DFT results

## Rb<sub>2</sub>Au<sub>2</sub>I<sub>5</sub>Cl (Cm), under biaxial strain of -3% in the (100) plane, other dimensions fixed
DFT-LDA results
strain energy: 15.32 meV per atom
half-trace of the in-plane stress tensor (compression negative): -2.639 GPa

## La<sub>2</sub>Ru<sub>3</sub>Pt<sub>3</sub>B<sub>4</sub> (P6/mmm), biaxially strained by -2% in the (10-10) plane
DFT (PBEsol) results
volume per atom: 13.5 Å³ per atom